{"compound": "Ga2Te3", "space_group": "Cc", "method": "an optimally tuned hybrid with spin-orbit coupling", "calculated VBM–CBM gap [eV]": 1.33, "expt.": "Ga2Te3 (F-43m): band gap = 1.1 eV (298 K)"}
{"compound": "Sr8Sb4OF2", "space_group": "I4/mmm", "method": "HSE", "calculated VBM–CBM gap [eV]": 0.65}
{"compound": "CdNb2O6", "space_group": "Pbcn", "method": "r²SCAN", "G-modulus [GPa]": 56, "Young modulus [GPa]": 148}
{"compound": "HfVSi", "space_group": "I4/mmm", "method": "r²SCAN", "calculated VBM–CBM gap [eV]": 0.00}